Nb-V compound Nb5V (space group No. 12), (100)-oriented surface, t_film = 14.5 Å by hybrid DFT (HSE06) => density of states within about 0.2 eV of the Fermi energy 0.921 states/eV per atom
Ce-Ru-Al compound Ce2Ru2Al (space group No. 64), (010)-oriented surface, t_film = 9.9 Å by r2SCAN+SOC => density of states within about 0.2 eV of the Fermi energy 2.304 states/eV per atom
indium tin telluride InSn2Te3 (space group No. 164), (11-20)-oriented surface, t_film = 6.6 Å by r2SCAN+SOC (remark: doubtful) => density of states within about 0.2 eV of the Fermi energy 0.332 states/eV per atom
Cu-Al compound Cu3Al4 (space group No. 166), (11-20)-oriented surface, t_film = 7.0 Å by optB88-vdW => density of states within about 0.2 eV of the Fermi energy 0.417 states/eV per atom
La-Co-Pd compound La6Co2Pd (space group No. 162) by DFT (r2SCAN) => density of states within about 0.2 eV of the Fermi energy 0.947 states/eV per atom
palladium gold antimonide Pd3AuSb8 (space group No. 148), (0001)-oriented surface, t_film = 11.3 Å by DFT (LDA) => density of states within about 0.2 eV of the Fermi energy 0.479 states/eV per atom
Y-Cu compound Y3Cu2 (space group No. 65) by optB88-vdW => density of states within about 0.2 eV of the Fermi energy 1.040 states/eV per atom
ordered Ti2Ge0.5Si0.5 (101) surface (space group No. 124), t_film = 9.6 Å by DFT (r2SCAN) => density of states within about 0.2 eV of the Fermi energy 0.731 states/eV per atom
V3Mo2Pd (space group P4/mmm), (101) surface, 8.7 Å film by SOGGA => density of states within about 0.2 eV of the Fermi energy 0.903 states/eV per atom, spin polarization near EF 9.63 %, maximum local spin moment 1.620 Bohr magnetons
hafnium tin germanide Hf6Sn2Ge (space group No. 189), (10-10)-oriented surface, t_film = 13.1 Å by DFT-PBEsol => density of states within about 0.2 eV of the Fermi energy 0.834 states/eV per atom
Co5CuAl6 (space group Cmmm), (010) surface, 18.2 Å film by vdW-DF2 => density of states within about 0.2 eV of the Fermi energy 0.554 states/eV per atom, spin polarization near EF 5.63 %, maximum local spin moment 0.166 Bohr magnetons
YPd7Si2 (space group I4/mmm), (100) surface, 8.0 Å film by DFT (r2SCAN) => density of states within about 0.2 eV of the Fermi energy 0.417 states/eV per atom
silver sulfide AgS2 (space group No. 69), free-standing 2D crystal, 3 ML by HSE06+D3(BJ) => density of states within about 0.2 eV of the Fermi energy 0.077 states/eV per atom
ordered Ge0.4Si0.6C (space group No. 44), free-standing 2D crystal, 2 ML by DFT (LDA) => density of states within about 0.2 eV of the Fermi energy 0.141 states/eV per atom
Ag-Cu-Zn compound AgCuZn2 (space group No. 119), (100)-oriented surface, t_film = 3.7 Å by SCAN+rVV10 (remark: doubtful) => density of states within about 0.2 eV of the Fermi energy 0.438 states/eV per atom
hafnium niobium selenide HfNb2Se6 (space group No. 12), free-standing 2D crystal, 1L by HSE06+D3(BJ) => density of states within about 0.2 eV of the Fermi energy 0.360 states/eV per atom
Mg2PtPd3 (space group Cmmm), (100) surface, 4.0 Å film by v2-sregTM (remark: doubtful) => density of states within about 0.2 eV of the Fermi energy 0.663 states/eV per atom
Ta-Ni-Al compound TaNi4Al5 (space group No. 123) by HISS+SOC => density of states within about 0.2 eV of the Fermi energy 0.254 states/eV per atom
Hf3Ti2In3 (space group P63/mcm), (10-10) surface, 14.2 Å film by hybrid DFT (HSE06) => density of states within about 0.2 eV of the Fermi energy 0.892 states/eV per atom
Pd-Ag compound Pd2Ag7 (space group No. 162), (10-10)-oriented surface, t_film = 12.8 Å by DFT (LDA) (remark: doubtful) => density of states within about 0.2 eV of the Fermi energy 0.404 states/eV per atom
In3B2PAs4 (space group No. 44) by DFT (r2SCAN) => density of states within about 0.2 eV of the Fermi energy 0.029 states/eV per atom
calcium iridium germanide Ca3Ir2Ge4 (space group No. 12), (010)-oriented surface, t_film = 4.3 Å by r2SCAN+SOC (remark: doubtful) => density of states within about 0.2 eV of the Fermi energy 0.432 states/eV per atom
Sr-Pd-Zn-Sn compound SrPdZnSn2, (100)-oriented slab, thickness t ≈ 9 Å (ordered-cell indices) by DFT (r2SCAN) (remark: doubtful) => density of states within about 0.2 eV of the Fermi energy 0.501 states/eV per atom
MoCrY2CSi2 (010) surface (space group No. 8), t_film = 9.3 Å by r2SCAN+rVV10 => density of states within about 0.2 eV of the Fermi energy 0.441 states/eV per atom
Ti4CuGa5 (space group P4/m), (110) surface, 8.8 Å film by DFT (r2SCAN) => density of states within about 0.2 eV of the Fermi energy 0.850 states/eV per atom
Ba-La-Au compound Ba2LaAu (space group No. 99), (110)-oriented surface, t_film = 8.3 Å by WC => density of states within about 0.2 eV of the Fermi energy 1.383 states/eV per atom
Ti-Cu-Al compound Ti5CuAl4 (space group No. 123), (101)-oriented surface, t_film = 8.3 Å by DFT (LDA) => density of states within about 0.2 eV of the Fermi energy 1.114 states/eV per atom
Co-Ag-Cu compound CoAgCu4 (space group No. 99) by HISS => density of states within about 0.2 eV of the Fermi energy 0.290 states/eV per atom, spin polarization near EF -28.46 %
ordered Hf0.5Zr0.5B2 (11-20) surface (space group No. 191), t_film = 4.7 Å by hybrid DFT (HSE06) => density of states within about 0.2 eV of the Fermi energy 0.293 states/eV per atom
Hf-Nb-Mn-Co compound HfNbMnCo (space group No. 216) by r2SCAN+rVV10 => density of states within about 0.2 eV of the Fermi energy 0.493 states/eV per atom, average electron speed at the Fermi level 3.687 10⁵ m/s, spin polarization near EF 61.97 %, maximum local spin moment 1.405 Bohr magnetons
Co-In compound CoIn8 (space group No. 189) by DFT-PBEsol => density of states within about 0.2 eV of the Fermi energy 0.436 states/eV per atom, Voigt–Reuss–Hill shear modulus 13.84 GPa, Young's modulus (Voigt–Reuss–Hill average) 38.30 GPa, C11 66.11 GPa, C12 50.84 GPa, C13 46.86 GPa
Y-Rh-Au compound YRhAu2 (space group No. 139), (100)-oriented surface, t_film = 8.0 Å by DFT (LDA) => density of states within about 0.2 eV of the Fermi energy 0.530 states/eV per atom